Task: estimate the r2SCAN meta-GGA result for Ca₂Au₃ZnSn₄ in P4̄m2.
Answer: plasma frequency 4.36 eV, rms Fermi velocity 7.75 ×10⁵ m/s, resistivity times mean free path 21.5 ×10⁻¹⁶ Ω m², lowest plasma frequency 2.96 eV, highest plasma frequency 4.91 eV and resistivity times mean free path along best axis 17.6 ×10⁻¹⁶ Ω m²

Task: estimate the r2SCAN meta-GGA result for LaMg₉Ag₃ in C2/m.
Answer: plasma frequency 3.93 eV, rms Fermi velocity 5.15 ×10⁵ m/s, resistivity times mean free path 18.2 ×10⁻¹⁶ Ω m², lowest plasma frequency 3.61 eV, highest plasma frequency 4.33 eV and resistivity times mean free path along best axis 16.7 ×10⁻¹⁶ Ω m²

Task: estimate the r2SCAN meta-GGA result for Fe8Sn2B3 in Pmmn.
Answer: plasma frequency 2.48 eV, rms Fermi velocity 2.35 ×10⁵ m/s, resistivity times mean free path 22.9 ×10⁻¹⁶ Ω m², lowest plasma frequency 2.24 eV, highest plasma frequency 2.61 eV and resistivity times mean free path along best axis 18.7 ×10⁻¹⁶ Ω m²

Q: What does r2SCAN meta-GGA give for B2 CuBe?
A: The plasma frequency is 9.73 eV, the rms Fermi velocity is 12.2 ×10⁵ m/s and the resistivity times mean free path is 6.34 ×10⁻¹⁶ Ω m².

Q: What does r2SCAN meta-GGA give for Ba₂IrAgC in P4/mmm?
A: The plasma frequency is 3.86 eV, the rms Fermi velocity is 5.47 ×10⁵ m/s, the resistivity times mean free path is 19.7 ×10⁻¹⁶ Ω m², the lowest plasma frequency is 2.38 eV, the highest plasma frequency is 5.79 eV and the resistivity times mean free path along best axis is 9.66 ×10⁻¹⁶ Ω m².

Q: What does r2SCAN meta-GGA give for Y₄NiS₃ in P2/c?
A: The plasma frequency is 1.91 eV, the rms Fermi velocity is 2.82 ×10⁵ m/s, the resistivity times mean free path is 40.0 ×10⁻¹⁶ Ω m², the lowest plasma frequency is 1.64 eV, the highest plasma frequency is 2.13 eV and the resistivity times mean free path along best axis is 32.3 ×10⁻¹⁶ Ω m².

Q: What does r2SCAN meta-GGA give for La₃Pt₇Ag₂ in R3̄m?
A: The plasma frequency is 2.75 eV, the rms Fermi velocity is 3.20 ×10⁵ m/s, the resistivity times mean free path is 22.8 ×10⁻¹⁶ Ω m², the lowest plasma frequency is 2.65 eV, the highest plasma frequency is 2.93 eV and the resistivity times mean free path along best axis is 20.1 ×10⁻¹⁶ Ω m².

Q: What does r2SCAN meta-GGA give for Nb₄VRu₅ in P4/mmm?
A: The plasma frequency is 4.87 eV, the rms Fermi velocity is 3.79 ×10⁵ m/s, the resistivity times mean free path is 8.95 ×10⁻¹⁶ Ω m², the lowest plasma frequency is 3.38 eV, the highest plasma frequency is 5.47 eV and the resistivity times mean free path along best axis is 7.42 ×10⁻¹⁶ Ω m².

Q: What does r2SCAN meta-GGA give for Ag₄AuSn in Amm2?
A: The plasma frequency is 6.41 eV, the rms Fermi velocity is 10.7 ×10⁵ m/s, the resistivity times mean free path is 13.5 ×10⁻¹⁶ Ω m², the lowest plasma frequency is 5.70 eV, the highest plasma frequency is 6.97 eV and the resistivity times mean free path along best axis is 11.3 ×10⁻¹⁶ Ω m².

Q: What does r2SCAN meta-GGA give for Au₂PtAl in P4mm?
A: The plasma frequency is 6.91 eV, the rms Fermi velocity is 10.3 ×10⁵ m/s, the resistivity times mean free path is 11.2 ×10⁻¹⁶ Ω m², the lowest plasma frequency is 6.40 eV, the highest plasma frequency is 7.84 eV and the resistivity times mean free path along best axis is 9.56 ×10⁻¹⁶ Ω m².

Task: estimate the r2SCAN meta-GGA result for BaPdIn₄ in Pmma.
Answer: plasma frequency 4.02 eV, rms Fermi velocity 7.29 ×10⁵ m/s, resistivity times mean free path 23.1 ×10⁻¹⁶ Ω m², lowest plasma frequency 3.69 eV, highest plasma frequency 4.30 eV and resistivity times mean free path along best axis 21.0 ×10⁻¹⁶ Ω m²

Task: estimate the r2SCAN meta-GGA result for Yb5Si3O12S in P63/m.
Answer: plasma frequency 0.68 eV, rms Fermi velocity 0.41 ×10⁵ m/s, resistivity times mean free path 133 ×10⁻¹⁶ Ω m², lowest plasma frequency 0.12 eV, highest plasma frequency 1.17 eV and resistivity times mean free path along best axis 60.8 ×10⁻¹⁶ Ω m²

Task: estimate the r2SCAN meta-GGA result for Ti₃Pt₅ in Fmmm.
Answer: plasma frequency 2.64 eV, rms Fermi velocity 3.00 ×10⁵ m/s, resistivity times mean free path 25.7 ×10⁻¹⁶ Ω m², lowest plasma frequency 2.09 eV, highest plasma frequency 3.48 eV and resistivity times mean free path along best axis 14.6 ×10⁻¹⁶ Ω m²

Q: What does r2SCAN meta-GGA give for Ti₃PdN in I4/mcm?
A: The plasma frequency is 2.48 eV, the rms Fermi velocity is 2.58 ×10⁵ m/s, the resistivity times mean free path is 23.0 ×10⁻¹⁶ Ω m², the lowest plasma frequency is 1.95 eV, the highest plasma frequency is 3.29 eV and the resistivity times mean free path along best axis is 15.9 ×10⁻¹⁶ Ω m².

Task: estimate the r2SCAN meta-GGA result for Zr₂Cr₃Fe in C2/m.
Answer: plasma frequency 3.11 eV, rms Fermi velocity 3.02 ×10⁵ m/s, resistivity times mean free path 15.9 ×10⁻¹⁶ Ω m², lowest plasma frequency 2.83 eV, highest plasma frequency 3.42 eV and resistivity times mean free path along best axis 13.6 ×10⁻¹⁶ Ω m²

Task: estimate the r²SCAN+rVV10 result for TaSe₂S in Cmcm.
Answer: plasma frequency 3.90 eV, rms Fermi velocity 5.76 ×10⁵ m/s, resistivity times mean free path 19.5 ×10⁻¹⁶ Ω m², lowest plasma frequency 1.24 eV, highest plasma frequency 5.04 eV and resistivity times mean free path along best axis 11.3 ×10⁻¹⁶ Ω m²

Q: What does r2SCAN meta-GGA give for LaPtAgSn2 in P4/nmm?
A: The plasma frequency is 4.68 eV, the rms Fermi velocity is 7.68 ×10⁵ m/s, the resistivity times mean free path is 17.7 ×10⁻¹⁶ Ω m², the lowest plasma frequency is 3.58 eV, the highest plasma frequency is 5.14 eV and the resistivity times mean free path along best axis is 14.7 ×10⁻¹⁶ Ω m².

Task: estimate the r2SCAN meta-GGA result for Ca₄Pd₃Ga in Pmm2.
Answer: plasma frequency 3.22 eV, rms Fermi velocity 5.51 ×10⁵ m/s, resistivity times mean free path 27.9 ×10⁻¹⁶ Ω m², lowest plasma frequency 2.06 eV, highest plasma frequency 3.89 eV and resistivity times mean free path along best axis 20.6 ×10⁻¹⁶ Ω m²

Task: estimate the r2SCAN meta-GGA result for Sc₃Ir₄Zn in P4/mmm.
Answer: plasma frequency 5.19 eV, rms Fermi velocity 7.84 ×10⁵ m/s, resistivity times mean free path 15.2 ×10⁻¹⁶ Ω m², lowest plasma frequency 4.95 eV, highest plasma frequency 5.64 eV and resistivity times mean free path along best axis 12.5 ×10⁻¹⁶ Ω m²

Q: What does r2SCAN meta-GGA give for Mg₅In₆Sn in Immm?
A: The plasma frequency is 7.20 eV, the rms Fermi velocity is 11.0 ×10⁵ m/s, the resistivity times mean free path is 11.0 ×10⁻¹⁶ Ω m², the lowest plasma frequency is 6.52 eV, the highest plasma frequency is 7.53 eV and the resistivity times mean free path along best axis is 10.1 ×10⁻¹⁶ Ω m².

Task: estimate the r2SCAN meta-GGA result for Nb₃Ir₄Ga in P4/mmm.
Answer: plasma frequency 6.45 eV, rms Fermi velocity 6.19 ×10⁵ m/s, resistivity times mean free path 8.05 ×10⁻¹⁶ Ω m², lowest plasma frequency 5.09 eV, highest plasma frequency 7.03 eV and resistivity times mean free path along best axis 6.67 ×10⁻¹⁶ Ω m²

Q: What does r2SCAN meta-GGA give for Hf6RuGa2 in P-62m?
A: The plasma frequency is 3.67 eV, the rms Fermi velocity is 3.27 ×10⁵ m/s, the resistivity times mean free path is 13.3 ×10⁻¹⁶ Ω m², the lowest plasma frequency is 2.59 eV, the highest plasma frequency is 5.20 eV and the resistivity times mean free path along best axis is 8.03 ×10⁻¹⁶ Ω m².

Q: What does r²SCAN+rVV10 give for CeSbOS₂ in P2₁/m?
A: The plasma frequency is 1.95 eV, the rms Fermi velocity is 1.99 ×10⁵ m/s, the resistivity times mean free path is 55.6 ×10⁻¹⁶ Ω m², the lowest plasma frequency is 0.19 eV, the highest plasma frequency is 2.82 eV and the resistivity times mean free path along best axis is 28.6 ×10⁻¹⁶ Ω m².

Q: What does r2SCAN meta-GGA give for SrLa₂Mg in Immm?
A: The plasma frequency is 2.78 eV, the rms Fermi velocity is 3.30 ×10⁵ m/s, the resistivity times mean free path is 22.9 ×10⁻¹⁶ Ω m², the lowest plasma frequency is 2.36 eV, the highest plasma frequency is 3.35 eV and the resistivity times mean free path along best axis is 17.2 ×10⁻¹⁶ Ω m².